r2SCAN+SOC gives trigonal ordered Mg0.5Zn0.5S0.75Se0.25 (11-20) (P3m1, No. 156) (thickness t = 3.9 Å) (remark: doubtful: it includes the strain energy of another functional's geometry) a surface energy of 0.5 J/m2.
GGA-PBE gives Al incorporated on the Si sublattice (Al(Si)) in orthorhombic ordered TiSi0.5Ge0.5 (Pmmm, No. 47) (12.5% Al-doped) a lattice parameter a of 3.693 Å, a b of 3.815 Å, a c lattice constant of 4.399 Å, a mean distance between the dopant and its 12 nearest neighbours of 2.810 Å and a volume change per atom of 0.282 %.
revTPSS gives cubic cobalt (Fm-3m, No. 225) a magnetization M of 1.7 μB per atom. In the lab, it shows a saturation moment per atom of 1.7 μB (fcc, bulk phase value).
DFT-LDA predicts that a freestanding sheet of WAsBr (+2% in-plane biaxial strain) (remark: doubtful) has an ionization potential of 6.1 eV.
PET-OMAD-S+D3(BJ) (machine-learned potential) gives tetragonal ordered Si0.5Ge2.5N4 (I-4, No. 82) a bulk modulus B of 204 GPa.
DFT-LDA gives orthorhombic InGaAlAsSb2 (C222, No. 21) (remark: doubtful: it includes the strain energy of another functional's geometry) a formation energy referenced to the F222 phases of In2AlAsSb2 and Ga2AlAsSb2 of 9.597 meV/atom.
r²SCAN gives Ga substituting for Al (site 2 of 3) in D023 ZrAl3 (I4/mmm) (8.33% Ga) a lattice parameter a of 3.995 Å, a c lattice constant of 17.21 Å, a mean distance between the dopant and its 12 nearest neighbours of 2.927 Å and a volume change per atom of -0.186 %.
GGA-PBEsol gives Ge substituting for Al (site 1 of 3) in LiCu3Al4O8 (C2) (1 in 8) a lattice parameter a of 7.565 Å, a b of 7.550 Å, a c lattice constant of 6.409 Å, a mean distance between the dopant and its 4 nearest neighbours of 1.806 Å and a volume change per atom of 1.654 %.
HSE06@PBE predicts that hexagonal Y2SSe2 (11-20) (P-6m2, No. 187) (thickness t = 4.4 Å) has a computed E_g (direct) of 2.039 eV.
GGA-PBEsol predicts that monoclinic Ag2SbPS6 (Cm, No. 8) has a m_h* (harmonic average over directions) of 0.987 m_0.
GGA-PBEsol gives monoclinic Ga2NAs (1 1 0) (C2/m, No. 12) (thickness t = 10.2 Å) a work function φ of 4.4 eV.
HSE gives Sc3GaB5Al3N12 (P31m) (remark: doubtful: it includes the strain energy of another functional's geometry) a formation energy referenced to the P3m1 phases of ScGa2AlN4 and ScB2AlN4 of -5.018 meV/atom.